{"formula": "MgSc3C", "sg": "Cmmm", "xc": "MACE-MPA-0 (machine-learned potential)", "remark": "without LO-TO splitting", "highest zone-center phonon frequency [cm⁻¹]": 411}